Simulation summary

- scandium phosphate (ScPO4) (Cmcm): DFT-r2SCAN electric field gradient V_zz at Sc -6.00 ×10²¹ V/m², scandium electric field gradient (EFG) asymmetry parameter 0.50, magnitude of the Sc quadrupole coupling constant 31.9 MHz, highest NQR transition frequency for Sc 6.66 MHz, electric field gradient V_zz at P -1.82 ×10²¹ V/m², phosphorus electric field gradient (EFG) asymmetry parameter 0.57
- LuDyCs2S4 (P-3m1): r²SCAN+rVV10 electric field gradient V_zz at Cs -19.1 ×10²¹ V/m², cesium electric field gradient (EFG) asymmetry parameter 0.00, magnitude of the Cs quadrupole coupling constant 1.58 MHz, highest NQR transition frequency for Cs 0.339 MHz, electric field gradient V_zz at Lu 5.84 ×10²¹ V/m², lutetium electric field gradient (EFG) asymmetry parameter 0.00
- FeAm4OS6 (P63mc): DFT-r2SCAN electric field gradient V_zz at Fe 1.03 ×10²¹ V/m², iron electric field gradient (EFG) asymmetry parameter 0.00, electric field gradient V_zz at O 0.56 ×10²¹ V/m², oxygen electric field gradient (EFG) asymmetry parameter 0.00, magnitude of the O quadrupole coupling constant 0.348 MHz, highest NQR transition frequency for O 0.104 MHz
- NbCrCo (Imma): DFT-r2SCAN electric field gradient V_zz at Nb -1.44 ×10²¹ V/m², niobium electric field gradient (EFG) asymmetry parameter 0.55, magnitude of the Nb quadrupole coupling constant 11.2 MHz, highest NQR transition frequency for Nb 1.81 MHz, electric field gradient V_zz at Cr -1.77 ×10²¹ V/m², chromium electric field gradient (EFG) asymmetry parameter 0.62
- ZnPt2Sc (I4/mmm): DFT-r2SCAN electric field gradient V_zz at Sc -1.49 ×10²¹ V/m², scandium electric field gradient (EFG) asymmetry parameter 0.00, magnitude of the Sc quadrupole coupling constant 7.93 MHz, highest NQR transition frequency for Sc 1.70 MHz, electric field gradient V_zz at Zn -1.81 ×10²¹ V/m², zinc electric field gradient (EFG) asymmetry parameter 0.00
- Ag2MgSr (P6_3/mmc): DFT-r2SCAN electric field gradient V_zz at Sr -4.30 ×10²¹ V/m², strontium electric field gradient (EFG) asymmetry parameter 0.00, magnitude of the Sr quadrupole coupling constant 31.7 MHz, highest NQR transition frequency for Sr 5.29 MHz, electric field gradient V_zz at Mg 2.23 ×10²¹ V/m², magnesium electric field gradient (EFG) asymmetry parameter 0.00
- In2Pd9Ti (P4/mmm): DFT-r2SCAN electric field gradient V_zz at Ti -0.18 ×10²¹ V/m², titanium electric field gradient (EFG) asymmetry parameter 0.00, magnitude of the Ti quadrupole coupling constant 1.06 MHz, highest NQR transition frequency for Ti 0.227 MHz, electric field gradient V_zz at In 1.00 ×10²¹ V/m², indium electric field gradient (EFG) asymmetry parameter 0.00
- CuPd3Nb2 (P4/mmm): DFT-r2SCAN electric field gradient V_zz at Nb -0.94 ×10²¹ V/m², niobium electric field gradient (EFG) asymmetry parameter 0.00, magnitude of the Nb quadrupole coupling constant 7.30 MHz, highest NQR transition frequency for Nb 1.22 MHz, electric field gradient V_zz at Cu 0.12 ×10²¹ V/m², copper electric field gradient (EFG) asymmetry parameter 0.00
- BaBi2Ta2O9 (I4/mmm): DFT-r2SCAN electric field gradient V_zz at Ba 3.42 ×10²¹ V/m², barium electric field gradient (EFG) asymmetry parameter 0.00, magnitude of the Ba quadrupole coupling constant 19.5 MHz, highest NQR transition frequency for Ba 9.75 MHz, electric field gradient V_zz at Bi -19.0 ×10²¹ V/m², bismuth electric field gradient (EFG) asymmetry parameter 0.00
- Pt8PdSr3 (R-3m): DFT-r2SCAN electric field gradient V_zz at Pd -10.5 ×10²¹ V/m², palladium electric field gradient (EFG) asymmetry parameter 0.00, magnitude of the Pd quadrupole coupling constant 167 MHz, highest NQR transition frequency for Pd 50.2 MHz
- Ba2Ni3CuSi2 (P3m1): DFT-r2SCAN electric field gradient V_zz at Cu 7.54 ×10²¹ V/m², copper electric field gradient (EFG) asymmetry parameter 0.00, magnitude of the Cu quadrupole coupling constant 40.1 MHz, highest NQR transition frequency for Cu 20.1 MHz
- Pt2RhTi5 (P-4m2): DFT-r2SCAN electric field gradient V_zz at Rh 17.1 ×10²¹ V/m², rhodium electric field gradient (EFG) asymmetry parameter 0.00